{"compound": "Ag7Cu3", "space_group": "C2/m", "method": "r2SCAN", "volume [Å³/atom]": 16}
{"compound": "HfPd3Si4", "space_group": "Pm", "method": "PET-OMat-S (machine-learned potential)", "volume [Å³/atom]": 16}
{"compound": "LaOsAl4", "space_group": "Pmma", "system": "under biaxial strain of +1.2% in the (010) plane", "method": "MACE-MPA-0 (machine-learned potential)", "volume [Å³/atom]": 19}
{"compound": "HfPd", "space_group": "P4/nmm", "system": "under biaxial strain of +1.5% in the (110) plane", "method": "PBEsol", "density of states within about 0.2 eV of the Fermi level [states/eV per atom]": 0.866, "energy relative to the unstrained cell [meV/atom]": 6.629, "mean in-plane stress, positive in tension [GPa]": 4.192}
{"compound": "Ni9Al2Si", "space_group": "P4/mmm", "method": "r2SCAN", "volume [Å³/atom]": 11}
{"compound": "NiIr5", "space_group": "Cmmm", "system": "+2% biaxial strain in the (001) plane, other dimensions held", "method": "LDA", "density of states within about 0.2 eV of the Fermi level [states/eV per atom]": 1.348}
{"compound": "Rh3AgCu2Al2", "space_group": "Pmmm", "system": "+1.6% axial strain in the [010] direction", "method": "r²SCAN+SOC", "density of states within about 0.2 eV of the Fermi level [states/eV per atom]": 0.360, "energy relative to the unstrained cell [meV/atom]": 2.496, "uniaxial stress, positive in tension [GPa]": 3.651}
{"compound": "NbSe2", "space_group": "Pa-3", "method": "r²SCAN+D3(BJ)", "formation energy [eV/atom]": -0.5}
{"compound": "Cs2LiRhF6", "space_group": "Fm-3m", "method": "optB88-vdW", "electron effective mass [m_e]": 2.64}
{"compound": "ZrCu4Cd", "space_group": "F-43m", "method": "MACE-MPA-0 (machine-learned potential)", "volume [Å³/atom]": 15}
{"compound": "V3ZrS8", "space_group": "R-3m", "system": "in the Hf3ZrS8 lattice", "method": "r²SCAN+D3(BJ)", "mean distance to the nearest neighbour [Å]": 2.454, "mean distance from the V site to its 6 nearest neighbours [Å]": 2.445}
{"compound": "C4H6Cl10Ge4", "space_group": "P-1", "method": "optB88-vdW", "remark": "doubtful: it includes the strain energy of another functional's geometry", "formation energy [eV/atom]": -0.6}
{"compound": "Pb2HgS2Cl2", "space_group": "C2/m", "method": "r²SCAN+rVV10", "shear modulus (Hill average) [GPa]": 11.02, "Young's modulus (Hill average) [GPa]": 28.86, "Poisson's ratio (Hill average)": 0.309, "longitudinal speed of sound in a polycrystal [km/s]": 2.516, "transverse speed of sound in a polycrystal [km/s]": 1.322}
{"compound": "MgPb4S3Se2", "space_group": "I4/mmm", "method": "r2SCAN", "electron effective mass [m_e]": 0.32}
{"compound": "MgNi2", "space_group": "Pnma", "system": "in the MgPd2 lattice", "method": "r2SCAN", "magnetic moment [μB/atom]": 0.3}
{"compound": "C9H7As3", "space_group": "P-1", "system": "at 1 GPa", "method": "rev-vdW-DF2", "calculated smallest direct gap [eV]": 0.745}